{"formula": "Sc2CoSiGe", "sg": "C2/m", "case": "(001) surface, 8.3 Å film", "xc": "DFT-PBEsol", "average DOS within approximately ±0.2 eV of the Fermi level [states/eV per atom]": 0.625}
{"formula": "Nb1 S4 Se2 Sn2", "sg": "C2/m", "case": "nanosheet, 2 layers thick", "xc": "r2SCAN+D3(BJ)", "average DOS within approximately ±0.2 eV of the Fermi level [states/eV per atom]": 0.219}
{"formula": "Co1 Fe1 P2 Pd2", "sg": "P4̄m2", "xc": "r2SCAN+SOC", "average DOS within approximately ±0.4 eV of the Fermi level [states/eV per atom]": 0.543}
{"formula": "B1 Ce1 Ni4", "sg": "P6/mmm", "xc": "HISS", "average DOS within approximately ±0.4 eV of the Fermi level [states/eV per atom]": 0.469}